Calculated properties

Hole-type charge carriers in D023 Pd3Tl was studied in r²SCAN + spin-orbit coupling (remark: The undoped crystal's own electrons and holes change the coefficient by 10 μV/K or more up to 10²¹ per cm³ at 300 K, up to 10²¹ at 600 K and up to 10²¹ at 900 K, and the second set's often at heavier doping and lower temperature too. Those values, of which some even have their sign reversed, hang on the overlap, and on giving electrons and holes the same relaxation time), where its highest power factor normalised by the relaxation time at room temperature equals 0.39 ×10¹⁰ W/(m K² s) and its highest power factor normalised by the relaxation time at 600 K equals 0.15 ×10¹⁰ W/(m K² s).